{"compound": "Mg3GeSi4N8", "space_group": "C2", "method": "HSE06", "calculated maximum gap around the Fermi energy [eV]": 1.431, "calculated energy gap between occupied and unoccupied states [eV]": 0.686}
{"compound": "CuBC4N4", "space_group": "P-43m", "system": "Cl substituting for C, 1 in 16", "method": "r2SCAN", "total magnetic moment per cell [μB]": 1, "largest local magnetic moment (spin contribution) [μB]": 0.548}
{"compound": "ScIn4GaN6", "space_group": "P3", "system": "Al substituting for In (site 1 of 2), 1 in 12", "method": "HSE06", "remark": "doubtful: it includes the strain energy of another functional's geometry", "energy of substitution [eV]": -2.97}
{"compound": "CsCO3", "space_group": "R-3c, rhombohedral", "system": "neutral Cs vacancy (VCs), 40-atom cell", "method": "MGGAC", "remark": "doubtful: the moment doesn't fit the electron count, so bands are partly filled on this k-mesh", "total magnetic moment per cell [μB]": 3.257, "largest local magnetic moment (spin contribution) [μB]": 0.313}
{"compound": "(100)-oriented Ti2TaSi2 surface", "space_group": "P4/mbm, tetragonal", "system": "10.0 Å film", "method": "PBEsol", "calculated electronic band gap [eV]": 0.00}
{"compound": "RhTeBr", "space_group": "P21/m, monoclinic", "system": "nanosheet, 1 layer", "method": "HSE06+D3", "ionization potential (IP) [eV]": 6.45}
{"compound": "YSc4", "space_group": "I4/m, tetragonal", "method": "r2SCAN", "heat of formation [eV atom⁻¹]": 0.08}
{"compound": "ε-trinickel nitride", "system": "S on the N site (SN), 16.7% S", "method": "PBEsol", "N(E) within ~0.4 eV of EF [states/eV per atom]": 0.655}